formula	space group	case	method	remark	smallest-magnitude principal value of the ²⁷Al hyperfine tensor [MHz]	aluminum-27 A-tensor principal value ranked second by magnitude [MHz]	principal ²⁷Al hyperfine coupling of largest magnitude [MHz]
aluminum nitride AlN	-	Pt_Al center, charge +1, spin 1, about C3v symmetry, nucleus: Al with 4 N at 1.87 to 1.91 Å, 2.99 Å from the atom with the most spin, mean of 3 alike	DFT-HSE06	the isotropic part lacks core polarization	-3.35	-4.48	-4.66
α-Al2O3	R-3c, #167	Ca_Al-Zr_Al associate, charge -1, spin 1/2, about C3 symmetry, nucleus: Al with 6 O at 1.84 to 2.01 Å, 3.53 Å from the atom with the most spin, mean of 3 alike	DFT-HSE06	the isotropic part lacks core polarization	3.26	3.44	5.15